DFT results

Si₂H₆* → 2 SiH₃* on Cl-precovered Mo(110) (8.9 Cl/nm²), 1.12 nm² of surface per periodic cell by harmonic transition-state theory on r2SCAN+rVV10//rev-vdW-DF2 (remark: the same calculation in rev-vdW-DF2 missed its lab check on clean surfaces' barriers; an adsorbed state may be short-lived; the layer rearranges into a higher form than its reference, and a lower one may exist; only an estimate, as no saddle converged) → log₁₀ of the forward rate constant k_f (s⁻¹) at 200 °C -2.0, log₁₀ of the forward rate constant k_f (s⁻¹) at 300 °C 0.1, log₁₀ of the forward rate constant k_f (s⁻¹) at 400 °C 1.6
the reaction Ru(C6H6)(chd)* + O* → Ru(cyclo[CH2CHCHCHCHCH])(C6H6)* + OH* on Ru(0001), chd: 1,3-cyclohexadiene by harmonic transition-state theory on r2SCAN+rVV10//rev-vdW-DF2 (remark: the same calculation in rev-vdW-DF2 missed its lab check on barriers) → log10 k_fwd (s⁻¹ per site, unit coverages) at 200 °C -9.8, log10 k_fwd (s⁻¹ per site, unit coverages) at 300 °C -5.8, log10 k_fwd (s⁻¹ per site, unit coverages) at 400 °C -3.0, lg(k_rev/s⁻¹) at 300 °C, site-normalised, unit coverages -24.1